* cubic SeZn: PBE+D3(BJ) computed Eg (direct) 1.315 eV [experiment: band gap 2.67 eV (cubic, 300 K)]
* 2H-AlCuO2: HSE06 computed Eg (direct) 3.989 eV